{"formula": "MoN", "sg": "P63/mmc, hexagonal", "xc": "DFT (PBEsol)", "remark": "doubtful: the average over energy may be far from the value at the Fermi level itself, and can even change the other way", "DOS near EF (about ±0.4 eV) [states/eV per atom]": 0.403}
{"formula": "ZrTi2Nb2N5", "sg": "I4mm, tetragonal", "case": "carbon substituting for nitrogen (next to 5 Ti and 1 Zr), 1 in every 25 substituted", "xc": "DFT (r2SCAN)", "DOS near EF (about ±0.4 eV) [states/eV per atom]": 0.378}
{"formula": "Nb4ZnAlC2", "sg": "P-6m2, hexagonal", "case": "tantalum substituting for niobium (site 1 of 2), 1 in every 16 substituted", "xc": "DFT (PBEsol)", "DOS near EF (about ±0.4 eV) [states/eV per atom]": 0.432}
{"formula": "RhZnSn", "sg": "F-43m, cubic", "xc": "DFT (PBEsol)", "DOS near EF (about ±0.4 eV) [states/eV per atom]": 0.458}
{"formula": "La2CoGe2", "sg": "C2/m, monoclinic", "case": "neutral lanthanum vacancy defect (11-fold site), 30-atom supercell", "xc": "hybrid DFT (HSE06)", "DOS near EF (about ±0.4 eV) [states/eV per atom]": 0.529}
{"formula": "Hf3ZnO", "sg": "Cmcm, orthorhombic", "xc": "vdW-DF3-opt2", "DOS near EF (about ±0.4 eV) [states/eV per atom]": 0.621}
{"formula": "MgFeCr4O8", "sg": "Imm2, orthorhombic", "case": "neutral oxygen vacancy defect (site 2 of 4), 28-atom supercell", "xc": "rMS-RPBEl", "DOS near EF (about ±0.4 eV) [states/eV per atom]": 0.116, "spin polarization near EF [%]": -94.27, "total magnetization of the cell [Bohr magnetons]": 8, "highest spin moment of any atom [Bohr magnetons]": 3.512}
{"formula": "HfIr4Al3", "sg": "P4/mmm, tetragonal", "case": "neutral iridium vacancy defect, 32-atom supercell", "xc": "hybrid DFT (HSE06)", "DOS near EF (about ±0.4 eV) [states/eV per atom]": 0.235}
{"formula": "V3Ir", "sg": "Fm-3m, cubic", "case": "neutral vanadium vacancy defect (next to 8 V), 32-atom supercell", "xc": "hybrid DFT (HSE06)", "DOS near EF (about ±0.4 eV) [states/eV per atom]": 0.446}
{"formula": "Ti5Te4", "sg": "I4/m", "case": "Li substituting for Ti (7-fold site), 1 in 15", "xc": "DFT (r2SCAN)", "DOS near EF (about ±0.4 eV) [states/eV per atom]": 0.871}
{"formula": "Nb3WO6", "sg": "P1, triclinic", "xc": "DFT (r2SCAN)", "remark": "doubtful: the cell's symmetry or starting geometry may have kept it from a lower structure", "DOS near EF (about ±0.4 eV) [states/eV per atom]": 0.610}
{"formula": "Ta6Nb5", "sg": "C2/m", "case": "neutral Ta vacancy (site 3 of 3), 33-atom cell", "xc": "r2SCAN+SOC", "DOS near EF (about ±0.4 eV) [states/eV per atom]": 1.270}